Computed values

* 4H-SiC [P6_3mc, no. 186], P–Sc defect pair (P_C–Sc_Si), 4H structure, defect charge +1, electron spin 1/2, C and Si lattice sites both quasicubic, nearly Cs-symmetric: r2SCAN on HSE06 geometries net spin on all the C atoms 0.86 electrons, net spin on all the P atoms 0.01 electrons, net spin on all the Sc atoms 0.09 electrons, net spin on all the Si atoms 0.04 electrons